DFT results

Ca2CdBi2 (Cmc21), (100) surface, 9.5 Å film | PET-OMAD-S (machine-learned potential) | γ_surf 0.7 J/m^2